HSE06 run on Ag₂Ga₂Te₃S(110) (#5), Ag-terminated, with Te beneath, from the bulk band edges finished: electron affinity = 4.1 eV
r2SCAN+U run on Sr3CoRuO6 (C2/c), (110) surface, ending in Sr over O and O, from the bulk band edges finished: electron affinity = 2.0 eV
r²SCAN run on NaY(BH4)4 (C2221), (100) surface, ending in half a plane of H over 2 H (out of B2H2), 2 B (out of B2H2), 2 H, half a plane of H and 2 H, from the bulk band edges finished: electron affinity = 3.0 eV
HSE06 run on BaAg₂SiS₄(001) (#23), Ag-terminated, with 2 S beneath, from the bulk band edges finished: electron affinity = 3.2 eV
HSE06 run on Sr₃O₂(AsO₄) (#36), (010) face, terminated by 2 O, with O, As and 3 Sr beneath, from the bulk band edges finished: electron affinity = 4.6 eV
HSE06 run on Sr₂ZnAsP(010) (#36), Sr-terminated, with P beneath, from the bulk band edges finished: electron affinity = 1.5 eV
r²SCAN run on half-Heusler TiRhSb (F-43m), (100) surface, ending in half a plane of Rh over TiSb, from the bulk band edges finished: electron affinity = 3.4 eV
r²SCAN run on delafossite AgInO₂(01-15) (#166), terminated by half a layer of Ag, with O beneath, from the bulk band edges finished: electron affinity = 4.5 eV
r²SCAN run on ordered GaSb₀.₅P₀.₅(101) (#122), terminated by half a layer of Ga, with Sb beneath, from the bulk band edges finished: electron affinity = 3.6 eV
r²SCAN run on calcium silver oxide Ca₅AgO₆ (#12), (111) face, Ca₂O₂-terminated, with CaAgO₂ beneath, from the bulk band edges finished: electron affinity = 3.0 eV
HSE06 run on Ba2Cu2Cd2S5 (C2/m), (100) surface, ending in Ba over S, from the bulk band edges finished: electron affinity = 2.2 eV
r²SCAN run on ordered Hf₀.₅Zr₀.₅O₂(001) (#2), O-terminated, with O and Zr beneath, from the bulk band edges finished: electron affinity = 3.2 eV
HSE06 run on EuCuTeF(101) (#129), Te-terminated, with CuF beneath, from the bulk band edges finished: electron affinity = 2.6 eV
HSE06 run on PbGe(PO₄)₂(111) (#15), terminated by 2 O, with Pb beneath, from the bulk band edges finished: electron affinity = 3.0 eV
HSE06 run on rubidium tungsten chloride Rb₃W₂Cl₉ (#194), (10-11) face, Cl-terminated, with Rb beneath, from the bulk band edges finished: electron affinity = 2.2 eV
r²SCAN run on ZnBeSi2N4 (I-4), (110) surface, ending in N over BeSi, from the bulk band edges finished: electron affinity = 3.1 eV
r²SCAN run on barium calcium chromium oxide BaCaCr₂O₈ (#164), (0001) face, terminated by half a layer of Ba, with O beneath, from the bulk band edges finished: electron affinity = 3.0 eV
r²SCAN run on lanthanum niobium oxide La₃NbO₇ (#63), (110) face, terminated by half a layer of O, with 3 O beneath, from the bulk band edges finished: electron affinity = 2.9 eV
HSE06 run on cubic double perovskite Sr₂GaSbO₆(110), terminated by half a layer of O, with Sr₂GaSbO₂ beneath, from the bulk band edges finished: electron affinity = 4.9 eV
r²SCAN run on barium zirconium nitride Ba₄ZrN₄ (#2), (001) face, Ba-terminated, with BaN₂ beneath, from the bulk band edges (remark: The ionisation energy lies outside the usual range, so it may be wrong) finished: electron affinity = -0.2 eV
r²SCAN run on Mg2SiO4 (P-3m1), (10-10) surface, ending in half a plane of Mg over 2 O, from the bulk band edges finished: electron affinity = -0.5 eV
r²SCAN run on Ag₂AsOF₅(110) (#44), F-terminated, with Ag beneath, from the bulk band edges finished: electron affinity = 5.0 eV
r²SCAN run on barium hafnium titanium oxide Ba₄Hf₃TiO₁₂ (#38), (100) face, BaO-terminated, with TiO₂ beneath, from the bulk band edges finished: electron affinity = 0.1 eV
r2SCAN+rVV10 run on barium zinc sulfide Ba₂ZnS₃ (#62), (001) face, Ba-terminated, with S beneath, from the bulk band edges finished: electron affinity = 1.0 eV
r²SCAN run on lithium terbium selenide LiTbSe₂ (#166), (10-17) face, terminated by half a layer of Li, with Se beneath, from the bulk band edges (remark: 4f levels left out) finished: electron affinity = 3.3 eV
r²SCAN run on lanthanum copper magnesium sulfide LaCuMgS₃ (#11), (101) face, S-terminated, with Mg beneath, from the bulk band edges finished: electron affinity = 4.1 eV
r2SCAN+rVV10 run on Ba₄Si₂Te₅Se₃(100) (#1), terminated by Se (out of TeSe), with Ba₂SiTe₂ and 2 Se beneath, from the bulk band edges finished: electron affinity = 3.5 eV
HSE06 run on Ag₂SiO₃(011) (#19), terminated by half a layer of Ag, with Ag beneath, from the bulk band edges finished: electron affinity = 4.0 eV
HSE06 run on GaAlSe3 (Cc), (010) surface, ending in half a plane of Ga2Se2 over AlSe2, from the bulk band edges finished: electron affinity = 4.2 eV
r²SCAN run on CuV2O6 (P-1), (011) surface, ending in O over V, from the bulk band edges finished: electron affinity = 7.3 eV
r²SCAN run on LuCu2O4 (C2/c), (111) surface, ending in O over LuO, from the bulk band edges finished: electron affinity = 5.0 eV
HSE06 run on GaO (P41212), (001) surface, ending in Ga over O, from the bulk band edges finished: electron affinity = 1.6 eV